formula	space group	system	functional	remark	result
gas-phase reaction MoH2Cp2 + Si(CH3)(OSiH3)3 → MoH2(CH3)Cp + Si(OSiH3)3(cyclo[CHCHCHCHCH])	-	second reactant: a molecular model of a methyl; surface modeled: a low-k organosilicate	PBE0-D3(BJ)//ωB97X-D3(BJ)	not checked against measurements	enthalpy of the singlet transition state for step 1 of 2 relative to the separated reactants at 298 K 314.9 kJ/mol
orthorhombic (Pca2_1) Hf0.5Zr0.5O2(001) ferroelectric capacitor with Ag(111) electrodes at zero bias	-	8 cation planes thick, ordered alloy, fcc Ag strained to fit the film, abrupt single-domain model, polarization counted from cubic fluorite, polarized from bottom to top, with one O moved from the film's outermost layer into the electrode at the bottom interface, one per 79 Å², neutral cell, planes counted from the interface that the polarization points away from	r2SCAN+rVV10	not checked against measurements	change in band position relative to the Fermi level in cation plane 7 on introducing the defect 0.01 eV; change in band position relative to the Fermi level in cation plane 8 on introducing the defect -0.01 eV
diamond-cubic Ge	Fd-3m	interstitial Mn, at the measured lattice, charge +2, spin 5/2, about Td symmetry, nucleus: Mn with 10 Ge at 2.57 to 2.88 Å, part of the defect and with the most spin	r2SCAN on HSE06 geometries	not checked against measurements	⁵⁵Mn quadrupole coupling constant C_Q 0.00 MHz
polar orthorhombic (Pca21) Hf0.5Zr0.5O2 with Lu on 6.25% of the cation sites and compensating vacancies on 1.56% of the O sites	-	(111) film at -2% biaxial strain, one quasi-random Hf15Zr15Lu2O63 cell, uniform polarization reversal with oxygen crossing the cation planes, through Pbcm	r2SCAN+rVV10	not checked against measurements	ferroelectric switching energy barrier 138.2 meV per formula unit; ΔE(reversed − initial), same dopant site occupancy 9.3 meV per formula unit; P_sp (half the switching charge along c) 65.5 μC/cm²; OOP spontaneous polarization 39.0 μC/cm²
amorphous Ga-Zn oxide (Ga:Zn = 1:5)	-	O atom (bonded to 1 Ga and 2 Zn; 3.09 Å from the defect) at an O vacancy holding two H (charge +2; as one H on metal and a hydroxyl; the missing O was bonded to 4 Zn; nearest metals Zn at 1.9 Å, Zn at 2.0 Å, Zn at 2.4 Å, Zn at 2.7 Å and Zn at 3.5 Å)	r²SCAN	not checked against measurements; a learned potential made the glass; without the cell's charged background, about 0.2 eV higher per unit of positive charge; with the core hole its sign may differ	O 1s binding energy shift without final-state effects, relative to the O average in the defect-free film -0.11 eV; initial-state O 1s core-level binding energy shift relative to the same atom in the defect-free structure 0.16 eV
amorphous In-Ga-Zn oxide (In:Ga:Zn = 2:1:2)	-	Zn atom (bonded to 4 O; 2.36 Å from the defect) at interstitial H (charge -1; as a hydroxyl; nearest metals Zn at 2.4 Å, In at 2.5 Å, Zn at 2.6 Å, Zn at 3.0 Å and In at 3.0 Å)	r²SCAN	not checked against measurements; a learned potential made the glass; it may ionize in a larger cell; metals trap two of the electrons, and in HSE06 such forms are almost never as stable as charge +1; includes a lasting rearrangement of the glass; without the cell's charged background, about 0.2 eV higher per unit of positive charge; with the core hole its sign may differ	Zn 1s binding energy shift without final-state effects, relative to the Zn average in the defect-free film -0.40 eV; initial-state Zn 1s core-level binding energy shift relative to the same atom in the defect-free structure -0.01 eV
gaseous VCl3(NiPr2)	-	name: trichloro(diisopropylamido)vanadium	G0W0@ωB97X-D3(BJ)//ωB97X-D3(BJ)	not checked against measurements	binding energy of occupied level 25, counted from the highest, with levels of like energy grouped 16.3 eV; binding energy of occupied level 26, counted from the highest, with levels of like energy grouped 17.3 eV; binding energy of occupied level 27, counted from the highest, with levels of like energy grouped 18.8 eV; binding energy of occupied level 28, counted from the highest, with levels of like energy grouped 20.6 eV; binding energy of occupied level 29, counted from the highest, with levels of like energy grouped 23.0 eV; binding energy of occupied level 30, counted from the highest, with levels of like energy grouped 23.8 eV
TiF4* + SiI3* → TiF3* + SiFI3* on Ti5Si3(0001) (Si/Ti termination)	-	-	harmonic transition-state theory on rev-vdW-DF2	this method missed its lab check on barriers; the program warned about an electronic state	lg(k_f/s⁻¹) at 200 °C, site-normalised, unit coverages -6.7; lg(k_f/s⁻¹) at 300 °C, site-normalised, unit coverages -3.2; lg(k_f/s⁻¹) at 400 °C, site-normalised, unit coverages -0.8; log10 k_b (s⁻¹ per site, unit coverages) at 300 °C 11.1
plasma-free ALD of Ru on Ru(10-11) with Ru(CH2=CHCH=CH2)(C6H5C2H5) dosed first and HCOOH second	-	doses: 10 Pa for 2 s then 100 Pa for 10 s, with 5 s purges, PhEt: ethylbenzene	a mean-field microkinetic model on r2SCAN+rVV10//rev-vdW-DF2 (worse than guessing on published processes)	this model missed its lab check; the precursor already loosens a ligand as it lands; the model has no sink for the precursor's carbon, so any that stays limits growth; no growth of Ru, with solid C favoured; that may be false, as this functional puts deposition too far uphill	net growth per cycle (GPC) of Ru at 100 °C 0.00 atoms/nm²; net growth per cycle (GPC) of Ru at 200 °C 0.00 atoms/nm²; net growth per cycle (GPC) of Ru at 300 °C 0.00 atoms/nm²; net growth per cycle (GPC) of Ru at 400 °C 0.037 atoms/nm²
β-Ga2O3	C2/m	point defect Si_O, 1×10²⁰ cm⁻³ neutral defects, Si relaxed away from the ideal threefold O position shared by two Ga-centered tetrahedra, mean over all directions	r2SCAN + T-matrix and Boltzmann transport	this method missed its lab check	thermal conductivity (lattice part, 200 K) 22.1 W/m·K; thermal conductivity (lattice part, 400 K) 11.1 W/m·K; thermal conductivity (lattice part, 600 K) 7.61 W/m·K
zinc blende Si0.5Ge0.5	-	point defect Ag_Si, alloy with ordered site occupancy, spin-only moment 2 μ_B at charge state -1, 1 μ_B at charge state -2	r²SCAN	the spin is unsure; such values missed their lab check	FWHM at 0 K of the luminescence from hole capture by a centre of charge -2 0.06 eV
2H-WS2 (P63/mmc) with I on 6.25% of the S sites (2.3×10²¹ cm⁻³)	-	bulk layered crystal, periodic array of neutral dopants, at the undoped r2SCAN+rVV10 lattice, no spin-orbit coupling	LAK on r2SCAN+rVV10 geometries	the same calculation in HSE06 missed its lab check	free-carrier optical mass for light polarised along c (rigid-band host, equal electron concentration) 0.753 m_e; in-plane (⊥ c) electron optical mass for the rigid-band host at equal carrier concentration 0.602 m_e
hydroxylated α-Al2O3(0001) surface with 15.3 bridging OH groups per nm²	-	N atom (in C4H12N2Sb; bonded to 2 C and Sb; accepting an H bond from O; one of 2 alike) of the adsorbed product of the step O-H* + Sb(NMe2)3 → O-Sb(NMe2)2* + HNMe2, θ = 0.73 nm⁻²	HSE06 ΔSCF on r2SCAN+rVV10 geometries	its lab check passed, but had no case like this; the product may have lower forms; less sure, as electrons probably drifted into a level that the hole pulls down	N 1s BE (vs. E_vac of the adsorbate-free surface, one-point calibration to experiment) 402.59 eV
c-Si	-	Sn_Si-Pt_Si pair, charge +1, spin 1/2, about Cs symmetry, nucleus: Si with 4 Si at 2.34 to 2.36 Å, 6.14 Å from the atom with the most spin, mean of 2 alike	r2SCAN on HSE06 geometries	-	N↑ − N↓ in the atom's Voronoi cell 0.038 electrons
gas-phase protolysis Ni(CH2CHCH2)Cp + HBr → NiCpBr + CH3CHCH2	-	-	ωB97M-V//ωB97X-D3(BJ)	this method missed its lab check on transition metals' reaction enthalpies	ΔH_r(T = 298 K) -90.0 kJ/mol; Gibbs free energy change for the reaction at 100 °C and 1 bar -106.8 kJ/mol; Gibbs free energy change for the reaction at 200 °C and 1 bar -110.8 kJ/mol; Gibbs free energy change for the reaction at 300 °C and 1 bar -114.5 kJ/mol; Gibbs free energy change for the reaction at 400 °C and 1 bar -117.9 kJ/mol
4H-SiC	P63mc	B on C's site next to interstitial F, 4H polytype, charge +2, on the C site with 4 Si at 1.89 Å, atom: F with 1 B at 1.41 Å and 1 Si at 1.85 Å, part of the defect	PBEsol ΔSCF on r2SCAN geometries	such values missed their lab check, which had only other elements	ΔE_B(F 1s) relative to F_C (q = +1) 1.57 eV
interstitial Ni in PSG, P/Si = 0.125	-	defect charge +2, E_F at mid-gap, mean over cells (lowest-energy site in each)	r²SCAN	not checked against measurements; the glass is a bond-switching model	heat of solution relative to bulk Ni 3.39 eV; solution energy relative to a free nickel atom -1.20 eV
wurtzite GaN	P6_3mc	Ca_Ga-Be_Ga pair, charge -1, spin 1/2, about C1 symmetry, nucleus: Ca with 4 N at 2.20 to 2.25 Å, part of the defect, 2.25 Å from the atom with the most spin	HSE06	the isotropic part lacks core polarization	principal ⁴³Ca hyperfine coupling smallest in magnitude -17.4 MHz; intermediate-magnitude principal value of the ⁴³Ca hyperfine tensor -17.4 MHz; largest principal ⁴³Ca hyperfine interaction constant by absolute value -38.0 MHz
NbC	Fm-3m	Zn migration by the vacancy mechanism, on C's site, paired with a vacancy of C	r²SCAN	not checked against measurements	impurity–vacancy binding energy (positive if attractive) -0.06 eV
rutile GeO2	P4_2/mnm	point defect Ni_Ge, charge -1, spin 1/2, about D2h symmetry, nucleus: Ni with 6 O at 1.88 to 2.00 Å, part of the defect and with the most spin	HSE06	transition-metal guests' couplings missed their lab check; much of the isotropic part may be the PAW potential's error; the orbital term is left out, and may be large	⁶¹Ni A-tensor principal value (smallest in magnitude) -97.4 MHz; intermediate-magnitude principal value of the ⁶¹Ni hyperfine tensor 122 MHz; largest-magnitude principal value of the ⁶¹Ni hyperfine tensor 144 MHz; core spin-polarization part of the ⁶¹Ni Fermi contact interaction 89.5 MHz
indium gallium oxide (amorphous, 1 In per 1 Ga)	-	nearest metal to an H on metal at an O vacancy holding one H (charge +1)	r²SCAN	such values missed their lab check; a learned potential made the glass; some sites include a lasting rearrangement of the glass	arithmetic mean of the unsigned ⁷¹Ga quadrupole couplings C_Q (eQV_zz/h) at 17 such gallium sites 16.3 MHz; lowest absolute value of e²qQ/h (C_Q) for ⁷¹Ga among 17 such sites occupied by gallium 7.0 MHz; highest gallium-71 quadrupolar coupling magnitude C_Q across 17 sites where the atom is gallium 27.6 MHz; 1σ dispersion of the absolute quadrupole coupling constant C_Q of gallium-71 over 17 sites occupied by gallium 5.5 MHz; mean magnitude of the ⁷¹Ga quadrupole coupling constant C_Q over the 10 sites bonded to 3 O and 1 H 16.5 MHz; mean magnitude of the ⁷¹Ga quadrupole coupling constant C_Q over the 7 sites bonded to 4 O and 1 H 15.9 MHz
amorphous Sc2O3	-	one triplet O2 molecule, at one cell's lowest site, centred 2.09 Å from the nearest atom of the undisturbed glass, closest contact O to O 2.22 Å	PBE0-D3(BJ) on r2SCAN+rVV10 geometries	not checked against measurements; a learned potential made the glass; the search can miss sites where the gas takes an electron or reacts; the gas is partly an ion, which semilocal DFT favours; some of the gas's spin passes to the glass	insertion energy (from the gas phase, negative when bound) 2.03 eV
thermal AB-cycle ALD of CoSi2 (A = Co2(CO)8, B = SiH3N(CH3)2) on Co/Si-terminated CoSi2(110)	-	doses: 10 Pa for 2 s then 100 Pa for 10 s, with 5 s purges	a mean-field microkinetic model on optB88-vdW//rev-vdW-DF2 (worse than guessing on published processes)	this model missed its lab check; growth from the precursor alone may be false; the model has no sink for the precursor's carbon, so any that stays limits growth; saturation is unsure, as dense layers rebuild the surface; unlimited, CVD-like growth from an endless supply of gas, with solid C favoured	net growth per cycle (GPC) of Co at 300 °C 14 atoms/nm²; net growth per cycle (GPC) of Si at 300 °C 29 atoms/nm²
cadmium-doped wurtzite ZnO (8.33% of cation sites)	-	(0001) layer under equibiaxial strain of +2%, one Zn44Cd4O48 special quasi-random cell, domain-wall-free polarity inversion through the h-BN-like layered structure	r2SCAN+rVV10	-	mean anion displacement relative to the cations 1.100 Å; average effective charge carried by an anion during switching -2.06 e
Ga vacancy near the interface between Al2O3 and In0.5Ga0.5As(110)	-	interface 1, upper (110) surface of In0.5Ga0.5As adjoining Al2O3: site 5.0 Å within In0.5Ga0.5As, bonded to 4 As	HSE06	one site in one model; the defect moves or rebonds away from this site	total spin moment in charge state 0 1 μ_B; d_min(As–As) across the vacancy, q = 0 2.48 Å; Hirshfeld spin population of the most spin-polarized atom, As, charge state 0 0.25 μ_B
bare anatase TiO2(101)	-	O atom (bonded to H and C, and to Ti of the surface; donating an H bond to O) of intact adsorbed acetylacetone (enol), coverage 0.86 per nm²	r2SCAN ΔSCF on r2SCAN+rVV10 geometries	not checked against measurements	O 1s XPS chemical shift vs. O bonded to H and C in gaseous acetylacetone 0.60 eV; initial-state part of the O 1s shift (relative to O bonded to H and C in gaseous Hacac) 1.90 eV; final-state (screening) part of the O 1s shift (relative to O bonded to H and C in gaseous Hacac) -1.30 eV
gallium zinc oxide (amorphous, 1 Ga per 2 Zn)	-	O atom (of a hydroxyl; neighbours Zn at 2.04 Å (which has 4 O), Zn at 2.05 Å (4 O), Zn at 2.12 Å (4 O); H at 0.979 Å; 0.98 Å from the defect) at interstitial H (charge +1; as a hydroxyl; nearest metals Zn at 2.3 Å, Zn at 2.4 Å, Ga at 2.5 Å, Zn at 2.5 Å and Zn at 2.5 Å)	r²SCAN	such values missed their lab check; a learned potential made the glass	C_Q(¹⁷O) -5.19 MHz; electric field gradient asymmetry parameter 0.59
zero-bias junction of w-AlN(0001) with Ti-terminated TiN(111) on both sides	-	8 cation planes thick, rock-salt TiN strained to fit the film, abrupt single-domain model, with 2/3 N added for each outermost cation at its top interface, polarized toward the top interface, at the interface that the polarization points toward	r2SCAN+rVV10	not checked against measurements	N(film)–Ti(electrode) contacts per unit interface area 24.0 per nm²; shortest N(film)–Ti(electrode) distance 2.01 Å; ⟨d⟩ of N(film)–Ti(electrode) contacts 2.01 Å; Al(film)–Ti(electrode) contacts per unit interface area 8.0 per nm²; shortest Al(film)–Ti(electrode) distance 3.37 Å; ⟨d⟩ of Al(film)–Ti(electrode) contacts 3.37 Å
clean cubic TaN(100) in a distorted geometry	-	surface Ta atom (bonded to 5 N, and to Cl of the adsorbate; 0.6 Å below the adsorbate-free surface's top heavy atom; one of 4 alike) beside reacted SnCl4 (split into Cl2Sn (on Ta) and 2 × Cl (on Ta)), θ = 0.65 nm⁻²	r2SCAN ΔSCF on r2SCAN+rVV10 geometries	its lab check passed, but had no case like this; the thin slab distorts; the surface is metastable, as it has a lower form; the slab is probably too thin, so it may be 0.4 eV off; other products may be lower	E_B(Ta 4f7/2) − E_B(substrate Ta 4f7/2) 0.04 eV; Ta 4f7/2 BE shift from the substrate line (initial-state part only) -0.03 eV; final-state contribution to the Ta 4f7/2 core-level shift relative to the substrate peak 0.07 eV
2H-AlN	-	point defect Ba_Al, defect charge of -1	HSE06 (partly with r2SCAN force constants) + T-matrix	not checked against measurements; the defect's scattering is probably a little low; a charged defect's resonance can depend on the cell's size; from a small supercell, whose images affect the defect strongly	lowest frequency of resonant phonon scattering, identified from phase shifts, sharp or broad 2.6 THz
Mn at the Σ11 symmetric tilt grain boundary of bcc Mo with boundary plane (332) and tilt axis [1-10]	-	preferred interstitial site, areal solute density 1/0.93 nm⁻²	r²SCAN	this method missed its lab check	ΔE_seg (bulk Mo substitutional reference, negative = exothermic segregation) 0.72 eV
amorphous SiOCN network in which 11% of the atoms are hydrogen (simulation cell Si40O40N18C10H14)	-	reaction Si-O + CH3OH → Si-OCH3 + H-O of one molecule with one Si-O bond, attack at the Si of one SiO3C1 unit, 1.6 Å bond taken as typical, leaving O shared by 2 Si with a bridging angle of 120°	PBE0-D3(BJ) on r2SCAN+rVV10 geometries	not checked against measurements; the glass is a bond-switching model	initial-state energy (molecule next to the bond) referenced to the free gas and the bare glass -0.80 eV